According to r2SCAN on HSE06 geometries, a defect pair of a native O interstitial and a H interstitial defect in cubic In2O3 (charge 0, spin 1/2, about C1 symmetry, nucleus: O with 4 In at 2.16 to 2.22 Å, 2.52 Å from the atom with the most spin) (remark: this charge is never the stable one) has an oxygen-17 quadrupole coupling constant (QCC) of -1.19 MHz and a N↑ − N↓ in the atom's Voronoi cell of 0.112 electrons.
At the DD-r2SCAN level, a C-on-Si substitution in alpha-quartz O2Si (total magnetic moment 1 μB for q = +1 and 0 μB for q = 0) (remark: one vibration describes it poorly; the carrier changes its orbital on the way; such barriers missed their lab check, and real ones can be far lower) shows an Eb (Marcus), hole capture, q = 0 of 0.00 eV.
According to r2SCAN + T-matrix and Boltzmann transport, a vacant In lattice site in GaInO4Zn [R3m] (ordered structure, charge state -3, phonon-carrier scattering neglected, defect concentration 1×10²⁰ cm⁻³, directionally averaged) (remark: this method missed its lab check on dopants that give free carriers; the defect's scattering is probably a little low; the real, disordered material conducts heat much less well; a lower structure may have been missed; this charge state may not be the stable one) has a lattice thermal conductivity (T = 300 K, boundary mean free path Λb = 20 nm) of 4.48 W/m-K, a lattice thermal conductivity (T = 300 K, boundary mean free path Λb = 100 nm) of 7.12 W/m-K and a lattice thermal conductivity (T = 300 K, boundary mean free path Λb = 1000 nm) of 11.4 W/m-K.
At the HSE06-D3(BJ)//r2SCAN+rVV10 level, the reaction OH* + AcOH → OAc* + H2O (AcOH = acetic acid) on amorphous Al2O3 with 7.2 OH per nm² (1.11 nm² cell) (remark: r2SCAN+rVV10 missed its lab check on barriers; includes a surface proton's move; one patch of a glass that a learned potential made; the slab has a lower form) shows a barrier height measured from the adsorbed state of 0.55 eV.
According to transition-state theory on rev-vdW-DF2//r2SCAN+rVV10, the etch step CF4(g) → CF3 (on 1 Hf and 1 O) + F (on 2 Hf) (CF4 breaking its C-F bond) on bare monoclinic HfO2(001) (1.06 nm² cell) (remark: not checked against measurements; the surface is metastable, as it has a lower form) has a log10 of the rate of passing over the activation barrier in s⁻¹ per available site, gas reactant at 1 Torr, 25 °C of -19.4, a log10 of the rate of passing over the activation barrier in s⁻¹ per available site, gas reactant at 1 Torr, 250 °C of -10.2, a log10 of the rate of passing over the activation barrier in s⁻¹ per available site, gas reactant at 1 Torr, 600 °C of -5.1, a common logarithm of the elementary-step rate constant in s⁻¹ at 25 °C, referenced to the adsorbed state of -11.7 and a common logarithm of the elementary-step rate constant in s⁻¹ at 250 °C, referenced to the adsorbed state of -1.5.
At the ωB97M-V//r2SCAN+rVV10 level, the reaction Mg* + 2 Hhfac(g) → Mg vacancy holding 2 H + Mg(hfac)2(g) at a top Mg atom (originally bonded to 5 O) on MgO (100) surface, no adsorbates (1.41 nm² supercell) (remark: r2SCAN+rVV10 missed its lab check on which materials etch) shows a ΔE_rxn per atom removed (overall reaction) of -0.38 eV.
According to PBEsol ΔSCF on HSE06 geometries, an O atom (bonded to 2 Si at 1.62 to 1.63 Å with an angle of 145°; 5.5 Å into the amorphous SiO2 from the interface) in a stack of SiO2/Si0.75Ge0.25(110) system with the in-plane lattice parameter fixed to that of Si (remark: atoms' shifts narrowly missed their lab check; one small model of the interface) has an O 1s core-level shift with respect to the mean binding energy in the a-SiO2 interior of 0.14 eV, an O 1s binding energy shift without final-state screening, measured from the average line inside the amorphous SiO2 of 0.16 eV and a core-hole screening contribution to the O 1s shift with respect to the average line in the interior of the amorphous SiO2 of -0.02 eV.
At the RPBE//rev-vdW-DF2 level, Ru(acac)3* → Ru(CH3C(O)CHC(CH2)O)(acac)2* + H* on Ru(10-15) (acac: acetylacetonate) (remark: this method puts whole depositions too far uphill) shows an energy of reaction with all species adsorbed separately of -0.18 eV.
At the r2SCAN+rVV10//rev-vdW-DF2 level, the splitting of surface-bound AlH(N(CH3)3) into surface-bound AlH and N(CH3)3 fragments on the Al-terminated (110) face of Al3Ta (remark: the same calculation in rev-vdW-DF2 missed its lab check) shows an activation energy from the adsorbed reactant of 0.84 eV.
According to PBE0-D3(BJ), the gas-phase reaction SnH3(CF3) → SnH2(CF3) + H has a reactant Sn-H distance to the leaving group of 1.701 Å, a total Wiberg-Mayer bond order to the leaving ligand of 0.95, a relaxed force constant of the dissociating bond of 227 N/m, a Bader fragment charge of the leaving ligand before dissociation of -0.32 e and a De (frozen fragment geometries) of 322 kJ/mol.
At the DFT-LDA level, Al0.67Sc0.33N with 12.5% cation-site Si doping compensated by 4.17% cation-site vacancies in the layered-hexagonal (h-BN-type) phase, layers held planar (fully relaxed, single Al24Sc16Si6N48 SQS) (remark: not checked against measurements) shows a unit-cell edge length a of 3.390 Å and a unit-cell edge c of 4.222 Å.
According to HSE06-D3(BJ)//r2SCAN+rVV10, the reaction Si* + F* + HCOOH(g) → Si(HCOO)* + HF(g) at a top Si atom (originally bonded to 3 N and 1 F) on β-Si3N4(0001) with 6.0 F and 6.0 NH per nm² (1.50 nm² cell) (remark: not checked against measurements) has a ΔE_uptake of the ligand of 0.57 eV.
At the r²SCAN level, an O atom (bonded to 4 In; 2.63 Å from the defect) at an O vacancy (charge +2; the missing O was bonded to 4 In; nearest metals In at 2.3 Å, In at 2.4 Å, In at 2.4 Å, In at 2.8 Å and In at 3.4 Å) in amorphous mixed oxide of indium, gallium and zinc in the atomic proportions 10:1:1 (remark: such values missed their lab check; a learned potential made the glass) shows a ¹⁷O QCC (C_Q) of 3.71 MHz and a quadrupole asymmetry parameter η of 0.85.
According to RPBE ΔSCF on r2SCAN+rVV10 geometries, a C atom (bonded to H and 2 C, and to 3 Mo of the surface) of intact adsorbed Pt(MeCp)Me3 on bare Mo(110) slab (areal coverage of 0.89 per square nanometer) (remark: its lab check passed, but had no case like this; partly dissociated, with a bond stretched by over 18%) has a C 1s binding energy (referenced to the Fermi level, calibrated to one measured line) of 284.41 eV.
At the RPBE//rev-vdW-DF2 level, Si2Zr(0 1 0) surface [Cmcm] (outer planes as cut: Zr/Si/Si/Zr at depths of 0.0/0.8/2.3/3.1 Å, axes: 3.7 × 14.8 × 3.7 Å) (remark: not checked against measurements) shows a surface energy γ (at mid-range chemical potentials) of 1.96 J/m^2.
According to LAK on r2SCAN geometries, an O atom (bonded to 2 In and 1 Ga; 3.28 Å from the defect) at an O vacancy (charge 0; the missing O was bonded to 1 In and 2 Ga; nearest metals In at 1.7 Å, Ga at 1.8 Å, Ga at 2.5 Å, Ga at 3.3 Å and In at 3.4 Å) in amorphous In-Ga oxide (In:Ga = 2:1) (remark: such values missed their lab check; a learned potential made the glass; includes a lasting rearrangement of the glass) has a ¹⁷O QCC (C_Q) of 5.69 MHz.
At the ωB97M-V//ωB97X-D3(BJ) level, the gas-phase dissociation ScCl2(OiPr)⁺ → ScCl2⁺ + OiPr (remark: not checked against measurements) shows a dissociation energy at 0 K of 2.54 eV.
At the PBEsol (partly with r2SCAN force constants) + T-matrix and Boltzmann transport level, an As-on-Ga substitution in zinc blende GaP [F-43m] (charge state +2, free-carrier scattering neglected, defect concentration 1 × 10²⁰ cm⁻³) (remark: the same calculation in r2SCAN missed its lab check on dopants that give free carriers; the defect's scattering is probably a little low) shows a mean phonon-defect scattering rate τ⁻¹ at a frequency of 0.5 THz of 0.0017 ns⁻¹, a mean phonon-defect scattering rate τ⁻¹ at a frequency of 1 THz of 0.031 ns⁻¹, a mean phonon-defect scattering rate τ⁻¹ at a frequency of 1.5 THz of 0.17 ns⁻¹, a mean phonon-defect scattering rate τ⁻¹ at a frequency of 2 THz of 1.7 ns⁻¹ and a mean phonon-defect scattering rate τ⁻¹ at a frequency of 3 THz of 39 ns⁻¹.
According to r2SCAN+rVV10//rev-vdW-DF2, Al(N(CH3)3)* decomposition to Al* and N(CH3)3* on aluminum-terminated RuAl(100) (remark: this method puts whole depositions too far uphill) has an energy of reaction with all species adsorbed separately of -0.50 eV.
According to r2SCAN with spin–orbit coupling + Boltzmann transport with a constant mean free path, rock-salt ZrN [Fm-3m] (r2SCAN structure) (remark: the same calculation in r2SCAN missed its lab check) has a single-band carrier concentration at 295 K from the absolute value of the mean RH of 5.11 ×10²² cm⁻³ and a Hall mobility at 295 K normalized to a 1 nm mean free path of 1.81 cm²/(V s).
According to RPBE, molybdenum solute at the Σ5 (210)[001] coincidence-site-lattice symmetric tilt boundary in bcc tungsten (one solute per 0.90 nm² of boundary area) (remark: only its sign in r2SCAN was checked against measurements) has a Δ(2γ_int) per solute atom in the Rice-Wang model, solute at its most stable site on either fracture surface (negative = embrittling) of -0.34 eV.
According to HSE, a vacancy of W beside an adatom of H in free-standing monolayer 2H-WS2 (remark: such values missed their lab check) has a (2-/-) CTL above the VBM of 2.36 eV, a (2-/-) CTL below the CBM of 0.00 eV and a defect level ε(-1/-2) with respect to the vacuum level of -3.75 eV.
According to PBEsol on r2SCAN+rVV10 geometries, Yb replacing Al at the 180° (11-20) DW in wurtzite-phase AlN (inversion domain boundary of armchair type, q = 0, areal defect density 1/(107 Å²)) (remark: not checked against measurements) has a trapping energy of the defect at the domain wall, positive if attractive of 0.022 eV and an absolute value of the defect energy difference between the two domains of 0.000 eV.
At the B2GP-PLYP-D3(BJ)//ωB97X-D3(BJ) level, gaseous Ta(NEt)Cl3 (name: trichloro(ethylimido)tantalum) (remark: not checked against measurements) shows a vertical ionization potential of 9.97 eV, an adiabatic ionisation potential (AIP) of 9.39 eV, a vertical first electron affinity of 0.55 eV, an adiabatic electron affinity of 0.98 eV and a vertical detachment energy (VDE) of the anion of 1.54 eV.